Computed values

GGA-PBE run on PtTe [Fm-3m] finished: average DOS within approximately ±0.2 eV of the Fermi level = 0.519 states/eV per atom, mean Fermi speed = 11.37 10⁵ m/s
PBE+D3(BJ) run on NbPI [P3m1] finished: average DOS within approximately ±0.2 eV of the Fermi level = 0.988 states/eV per atom, mean Fermi speed = 3.015 10⁵ m/s